Simulation summary

At the HSEsol level, Zn2CdHg3Te6 (space group Cm) (remark: doubtful: it includes the strain energy of another functional's geometry) shows an enthalpy of mixing ΔH_mix from the Cm end members ZnHgTe2 and CdHgTe2 of 6.004 meV atom⁻¹.